Calculated properties

formula & symmetry & case & method & remark & ²⁹Si isotropic hf coupling (A$_{xx}$ + A$_{yy}$ + A$_{zz}$)/3 [MHz] & anisotropic ²⁹Si hyperfine constant b (A∥ = a + 2b) [MHz] \\
\hline
diamond cubic Si & No. 227 & substitutional Pt (Pt$_{\mathrm{Si}}$), charge +1, spin 1/2, about C3v symmetry, nucleus: Si with 3 Si at 2.35 to 2.36 Å and 1 Pt at 2.37 Å, with the most spin & DD-PBE0 on HSE06 geometries & the isotropic part lacks core polarization & -64.1 & -25.8 \\
4H-SiC & - & C interstitial (C$_{\mathrm{i}}$), 4H polytype, charge 0, spin 1, about Cs symmetry, nucleus: Si with 4 C at 1.78 to 1.89 Å, 2.64 Å from the atom with the most spin & DD-PBE0 on HSE06 geometries & the isotropic part lacks core polarization & -53.3 & -4.82 \\
β-Si3N4 & P63/m & Cr on Si's site, charge -1, spin 3/2, about Cs symmetry, nucleus: Si with 4 N at 1.68 to 1.74 Å, 3.1 Å from the atom with the most spin & HSE06 hybrid DFT & the isotropic part lacks core polarization & -4.67 & -0.60 \\